[DD-PBE0 on HSE06 geometries] wurtzite gallium(III) nitride, Sn-H pair (Sn_Ga–Hᵢ), charge +1, spin 1/2, about Cs symmetry, nucleus: Ga with 4 N at 1.93 to 1.95 Å, 3.27 Å from the atom with the most spin, mean of 2 alike (remark: this charge is never the stable one; the isotropic part lacks core polarization): Fermi contact term for ⁶⁹Ga = 33.8 MHz, b(⁶⁹Ga) (axial hf term, A∥ = a + 2b) = 3.14 MHz